Formula, System, Functional, Remark, Result
a-HfO₂ (6.7 OH/nm²), "tetrakis(dimethylamido)hafnium adsorbed on a full inhibitor layer of butyl(dimethylamino)dimethylsilane (bound by SiMe2(nBu)(NMe2) + H* → SiC6H15* + C2H7N; 2.5 per nm²), less one molecule per cell,, supercell area 1.19 nm², p_gas = 10 Pa", transition-state theory on HSE06-D3(BJ)//r2SCAN+rVV10, not checked against measurements; one patch of a glass that a learned potential made; with estimated vibrations, "log10 of the equilibrium fractional coverage by the intact molecule, ignoring reactions (250 °C) -14.0"
"methyl-terminated amorphous SiO₂ with residual OH (2.8 Si-CH₃ and 1.4 OH per nm²), a model of SiOCH", "reaction O-[C3H9Si]* + Si(NCO)4 → O-Si(NCO)3* + [C3H9Si]NCO at a full inhibitor layer of (dimethylamino)trimethylsilane (bound by SiMe3(NMe2) + H* → SiC3H9* + C2H7N; 0.7 per nm²), surface cell area 1.45 nm²", r2SCAN+rVV10, not checked against measurements; one patch of a glass that a learned potential made; the slab may have a lower form, transition-state energy (relative to the separated reactants) 1.63 eV; activation barrier (from the adsorbed state) 2.40 eV; reaction energy (from the separated reactants to the adsorbed products) -0.82 eV; reaction energy (from the separated reactants to the separated products) -0.43 eV